Computed values

| Formula | Space group | System | Method | Remark | Result |
|---|---|---|---|---|---|
| (110) Heusler TiFe2Sn surface | - | 6.3 Å thick layer | SevenNet-0 (machine-learned potential) | - | E_surf 1.7 J/m² |
| BiSbSeTe2 | - | As_{Te} (next to 2 Bi and 1 Sb) in a sheet, substituted fraction x = 1/8 | HSE06 | - | WF 5.5 eV |
| Sc2O3 | R-3c | neutral Sc interstitial, 40-atom cell, O-rich | PBEsol | - | defect formation enthalpy ΔHf 11.1 eV |
| gamma-InSe | R3m | sheet, 2 layers | LDA | - | ionization potential (IP) 5.7 eV |
| ordered SnS0.5Se0.5 | Pmc2_1, orthorhombic | 2D sheet, 1L | rev-vdW-DF2 | - | energy of cleavage 0.5 J/m² |
| MoCrS4 (molybdenum chromium sulfide) | P-6m2, hexagonal | Cr_{S} (q = 0) (next to 3 Cr), relative to the pure elements, supercell of 24 atoms | r2SCAN+rVV10 | doubtful | defect formation enthalpy ΔHf 2.2 eV |
| Ga4SeS3 | P3m1 | I substituting for Se, 1 in 4 | revPBE+D3(BJ) | doubtful: the moment doesn't fit the electron count, so bands are partly filled on this k-mesh | computed widest band gap in the vicinity of the Fermi level 0.948 eV; computed gap between the highest occupied and lowest unoccupied levels 0.000 eV |
| cubic perovskite lithium strontium hydride | - | Vac_{H} (q = 0), relative to the pure elements, supercell of 40 atoms | PET-OMat-S (machine-learned potential) | - | defect formation enthalpy ΔHf 1.2 eV |